DFT-PBE run on MoPAs(010) surface (space group Cmc2_1, #36), 17.3 Å thick film finished: density of states within about 0.2 eV of the Fermi energy = 0.304 states/eV per atom
rev-vdW-DF2 run on ordered Hf0.5Zr0.5Se2(11-20) surface (space group R-3m, #166), 5.0 Å thick film (remark: doubtful) finished: density of states within about 0.2 eV of the Fermi energy = 0.180 states/eV per atom
vdW-DF-cx run on ordered Zr0.5Ti0.5N (space group P-6m2, #187) finished: density of states within about 0.2 eV of the Fermi energy = 0.271 states/eV per atom
DFT (LDA) run on CaSb2, (010)-oriented film, ~9 Å thick (remark: doubtful) finished: density of states within about 0.2 eV of the Fermi energy = 0.492 states/eV per atom
DFT (LDA) run on BVCGe (space group R3m, #160) finished: density of states within about 0.2 eV of the Fermi energy = 0.592 states/eV per atom, mean Fermi velocity ⟨vF⟩ = 2.458 10⁵ m/s
DFT-PBEsol run on tetrataenite (FeNi), (110) facet, 8.7 Å thick film finished: density of states within about 0.2 eV of the Fermi energy = 0.870 states/eV per atom, DOS spin polarization near EF = -60.31 %, maximum local spin moment = 2.887 μ_B
DFT-PBE run on ordered W0.5Mo0.5N(11-20) surface (space group P3m1, #156), 7.3 Å thick film finished: density of states within about 0.2 eV of the Fermi energy = 0.470 states/eV per atom
DFT-PBEsol run on ordered InP0.5As0.5, (11-20)-oriented film, slab thickness ca. 10 Å, Miller indices {110} in the underlying cubic lattice, Sb substitution at the outermost In positions finished: density of states within about 0.2 eV of the Fermi energy = 0.680 states/eV per atom